r2SCAN+U predicts that MnHfF6 in Fm-3m, No. 225 has a mass per unit volume of 4.15 g/cc and an energy relative to competing phases of 0 meV per atom. In the lab, MnHfF6 (Fm-3m) shows a density of 4.25 g/cm³ (X-ray density, X-ray powder diffraction).